Computed values

PBEsol predicts that Ti3NbC2Si2 (Pmm2, no. 25) has a volume of 13.5 Å³/atom.